Calculated properties

RbKSiSeS2 (space group C2/m)
functional: r2SCAN+rVV10
principal EFG component V_zz at the Rb site: 2.44 ×10²¹ V/m²
EFG asymmetry (Rb): 0.04
modulus of the rubidium nuclear quadrupole coupling e²Qq/h: 7.88 MHz
highest pure quadrupole resonance frequency of rubidium: 3.94 MHz
principal EFG component V_zz at the K site: 1.26 ×10²¹ V/m²
EFG asymmetry (K): 0.08

Sr2Zn3Ge (space group Fmmm)
functional: r²SCAN
interband ε_2 at 0.5 eV: 60
interband ε_2 at 0.75 eV: 50
interband ε_2 at 1 eV: 33
interband ε_2 at 1.25 eV: 27
interband ε_2 at 1.5 eV: 25
interband ε_2 at 2 eV: 11

Zr₄Y₅ (space group I4/mmm)
functional: r²SCAN
formation energy: 0.15 eV atom⁻¹

Mg4MnTe4Se (space group I-4)
functional: r2SCAN+rVV10
calculated volume deformation potential of the minimum direct band gap: 1.65 eV
d ln M/d ln V: 0.04
bulk modulus B: 41.7 GPa

Na₆(PO₄)₂·H₂O (space group C2/c)
functional: r²SCAN
elastic tensor component C44: 25.3 GPa
elastic tensor component C55: 31.5 GPa
elastic tensor component C66: 32.1 GPa
elastic tensor component C15: 3.0 GPa
elastic tensor component C25: -1.8 GPa
elastic tensor component C35: -4.5 GPa

GdS₂Br₂ (space group P1̄)
functional: r2SCAN+rVV10
in-plane electron effective mass: 6.6 m_0
electron DOS mass m_de: 13 m_0
N_c at room temperature: 1.1e+21 per cm³
energy distance to the next-lowest conduction band with the same spin orientation: 1.19 eV
effective hole mass: 29 m_0
in-plane hole effective mass: 34 m_0

ordered Sr₁.₅Ca₀.₅Sb (space group Ibam)
functional: HSE06
maximum absolute site-projected moment within Ca spheres: 0.25 μB
maximum absolute site-projected moment within Sr spheres: 0.21 μB

Ir₃Ba₄O₁₀ (space group Cmce)
functional: r²SCAN
solar absorptivity of the opaque material: 75 %
fraction of daylight transmitted by a 10-nm-thick film: 89 %
hyperbolic window width: 0.14 eV
interband ε_2 averaged over 800–2500 nm: 8.4

InSc₃S₆ (space group R3)
functional: r²SCAN
electron band mass: 0.91 m_0

AuNb₂Ta₆ (space group C2/m)
functional: r²SCAN
maximum ρλ over the transport axes: 16.4 ×10⁻¹⁶ Ω m²

Cu₃Fe (space group R3̄m)
functional: r²SCAN
hyperbolic window width: 0.00 eV
interband ε_2 averaged over 800–2500 nm: 27

VP2O6 (space group C2/c)
functional: r2SCAN+U
average vanadium spin moment with its induced spin polarisation included: 3 μB

inverse perovskite SrLiH₃
functional: r²SCAN
H 1s PDOS per atom integrated over occupied states: 1.6
centroid of the occupied H 1s PDOS (E_VBM = 0): -2.53 eV

GaInGeF₆ (space group P3m1)
functional: r2SCAN+rVV10
In 5s PDOS per atom integrated over occupied states: 1.8
centroid of the occupied In 5s PDOS (E_VBM = 0): -0.75 eV
In 5p PDOS per atom integrated over occupied states: 0.5
centroid of the occupied In 5p PDOS (E_VBM = 0): -3.79 eV
Ga 4s PDOS per atom integrated over occupied states: 0.4
centroid of the occupied Ga 4s PDOS (E_VBM = 0): -8.05 eV

K2Se2 (space group P-62m)
functional: r2SCAN+rVV10
electron band mass: 0.38 m_0

In₄CuCa₅ (space group P4/mmm)
functional: r²SCAN
Ca-3d N(E_F) per eV per Ca atom: 0.39
Cu-3d N(E_F) per eV per Cu atom: 0.056
In-5s N(E_F) per eV per In atom: 0.046
In-5p N(E_F) per eV per In atom: 0.49